[r2SCAN with semicore states] amorphous InGaZnO4 with a low mass density of 5.53 g cm⁻³, O atom (bonded to 1 In, 1 Ga and 1 Zn at 1.81 to 2.12 Å), defect-free, quenched sample 6 (remark: such values missed their lab check; a learned potential made the glass): ¹⁷O quadrupolar coupling constant C_Q = 4.16 MHz
[RPBE//rev-vdW-DF2] Al(CH3)I2* dissociation to Al(CH3)I* + I* at the (111) surface of molybdenum (remark: this method puts whole depositions too far uphill): energy of reaction with all species adsorbed separately = -0.52 eV
[PBEsol (partly with r2SCAN force constants) + T-matrix and Boltzmann transport] β-Si3N4 (space group P63/m), Nb on Si's site, charge +1, no free-carrier scattering, averaged over directions (remark: the same calculation in r2SCAN missed its lab check on dopants that give free carriers; the defect's scattering is probably a little low; may not be converged in the phonon mesh; rough, as it's largely extrapolated to long waves; this method makes the pure crystal's conductivity far too high): κph (T = 300 K, n_def = 1 × 10²¹ cm⁻³) = 22.4 W/m·K
[GGA-PBEsol] Ni5Al3 as a non-crystalline solid, melt-quenched (remark: a learned potential made the glass): density = 6.62 g/cm^3, volume change from the Cmmm crystal with as many atoms (uncertain by 0.5 points or more) = 4 %
[rev-vdW-DF2] adsorbate-free W(110) surface, ordered monolayer of the thiol C12H23F3S (R-SH → RS* + ½ H2, R = 12,12,12-trifluorododecyl), 3.54 molecules per nm², 1 per cell (remark: this kind of calculation missed its lab check; such changes were mostly too negative): WF shift vs. uncoated substrate = -1.54 eV
[r2SCAN on HSE06 geometries] Si, F interstitial paired with the C interstitial (F_i–C_i), charge 0, spin 1/2, about Cs symmetry, nucleus: Si with 1 C at 1.87 Å and 3 Si at 2.32 to 2.47 Å, 1.87 Å from the atom with the most spin (remark: sensitive to the k-mesh; the isotropic part lacks core polarization): ²⁹Si isotropic hf coupling (Axx + Ayy + Azz)/3 = 28.2 MHz, A_dip(²⁹Si) (A∥ = A_iso + 2A_dip) = 0.69 MHz
[GGA-PBEsol] fluorite-type CoSi2, Co vacancy paired with Co-site W (VCo–WCo), in the lowest form on its migration path (remark: not checked against measurements): lowest eigenvalue of the elastic dipole tensor (positive for lattice expansion) = 3.9 eV, P2, elastic dipole tensor eigenvalue with P1 ≤ P2 ≤ P3 (positive for expansion) = 8.3 eV, largest principal value of the elastic dipole tensor (positive for lattice expansion) = 8.9 eV
[r2SCAN on r2SCAN+rVV10 geometries] bare NiAl(110) surface, C atom (bonded to N and 2 C; 3.8 Å above the adsorbate-free surface's top heavy atom) of intact adsorbed benzotriazole, coverage 1.08 per nm²: C Bader charge (ground state) = 0.27 e, atoms-in-molecules (AIM) charge on C with the core vacancy present and its charge counted = -0.81 e, adsorbate's uptake of Bader electrons in response to core ionisation (overstates the charge transfer) = 0.88
[r2SCAN-D4//ωB97X-D3(BJ)] the gas-phase dissociative ionization e⁻ + RuCp(allyl)(CO) → RuCp(allyl)⁺ + CO + 2 e⁻ (remark: not checked against measurements): thermochemical reaction threshold ΔE(0 K) = 8.97 eV
[binary-encounter-Bethe (BEB) theory on Hartree-Fock orbitals with an ωB97M-V threshold] gaseous TeF, name: tellurium monofluoride (remark: not checked against measurements): peak total electron-impact ionisation cross-section = 5.54 Å², electron impact energy at maximum σ_ion = 67 eV
[rev-vdW-DF2] gaseous InC5H15N2, the monomer of In2(NMe2)4(Me)2, from the crystal with space group P21/c, 4 formula units per primitive cell, hypothetical packing copied from the Ga analogue, an ordered model of a disordered crystal: electric dipole moment = 0.72 D
[scalar-relativistic LDA] an isolated pair of neutral Si and Ti atoms, lowest electronic state found, spin-unrestricted (remark: unlike r2SCAN's): 2M_S at R = 0.3 Å = 4, 2M_S at R = 1.3 Å = 0.00, 2M_S at R = 2 Å = 0.00